A substitutional manganese impurity at the gallium site paired with a native nitrogen interstitial in wurtzite GaN (charge 0, spin 5/2, about C1 symmetry, nucleus: Ga with 4 N at 1.91 to 1.98 Å, 3.36 Å from the atom with the most spin) was studied in hybrid DFT (HSE06) (remark: a state with opposed spins is lower; not HSE06's ground state; the isotropic part lacks core polarization), where its gallium-69 contact hyperfine constant equals 30.2 MHz and its b(⁶⁹Ga) (axial hf term, A∥ = a + 2b) equals 4.17 MHz.